First-principles data

| formula | space group | theory | mean electron mass [m_e] |
|---|---|---|---|
| K6SI2Cl2 | C2/m, monoclinic | r²SCAN+rVV10 | 0.54 |
| FrK(ClO4)2 | R-3m | DFT-r2SCAN | 0.53 |
| AlCuBa2F9 | P2_1, monoclinic | DFT-r2SCAN | 11.00 |
| Mo2Sb2O11 | R-3m, rhombohedral | r²SCAN+rVV10 | 1.00 |
| Mo2PmCsO8 | P-3m1, trigonal | DFT-r2SCAN | 1.50 |
| Al2S2BrCl | Cm | r²SCAN+rVV10 | 0.54 |
| SnBeNa2As2 | P3m1, trigonal | DFT-r2SCAN | 0.43 |
| ReSrF6 | Fm-3m, cubic | DFT-r2SCAN | 6.40 |
| TiS2O8 | C2/m, monoclinic | r²SCAN+rVV10 | 12.00 |
| SrAs2S4 | Cc, monoclinic | r²SCAN+rVV10 | 1.30 |
| orthorhombic CsPbCl3 | Pnma | r²SCAN+rVV10 | 0.46 |
| HfSr2Se4 | Pbam, orthorhombic | r²SCAN+rVV10 | 0.58 |
| ScCuS2 | R3m, rhombohedral | DFT-r2SCAN | 0.81 |
| H5As3O10 | P-1, triclinic | r²SCAN+rVV10 | 0.54 |
| SnZrRa2O6 | Fm-3m, cubic | DFT-r2SCAN | 0.47 |
| AuAgLi2I4 | I-42m, tetragonal | r²SCAN+rVV10 | 0.28 |
| Y2CeRb3Te6 | C2/m, monoclinic | r²SCAN+rVV10 | 10.00 |
| NpRb3F6 | P2_1/c, monoclinic | DFT-r2SCAN | 0.53 |
| Cu2BaO4 | I4_1/a, tetragonal | DFT-r2SCAN | 14.00 |
| Sr4CrRuO8 | Cmmm | r²SCAN+U | 2.50 |
| Na2SrNpTe4 | P2/m | r²SCAN+rVV10 | 4.70 |
| C2H4K2N2O5 | P2_1/c, monoclinic | r²SCAN+rVV10 | 11.00 |
| AgRb2AsCl6 | Fm-3m, cubic | r²SCAN+rVV10 | 0.36 |
| SrAlB3O6F2 | P21/c | DFT-r2SCAN | 0.59 |
| C6H5Cl2N | P2_1/c, monoclinic | r²SCAN+rVV10 | 5.50 |
| TiSbO3Cl | C2/m | r²SCAN+rVV10 | 2.10 |
| Sr3Tl2I8 | C2/m, monoclinic | r²SCAN+rVV10 | 0.67 |
| VAg3SeS3 | R3m, rhombohedral | r²SCAN+rVV10 | 5.80 |
| CuNa6Cl8 | I4/mmm, tetragonal | DFT-r2SCAN | 14.00 |
| CrAl2F9 | P-3m1, trigonal | r²SCAN+U | 5.70 |
| YVF5 | C2/c | r²SCAN+U | 0.64 |
| C6H6BiCl4N3 | P-1, triclinic | r²SCAN+rVV10 | 8.10 |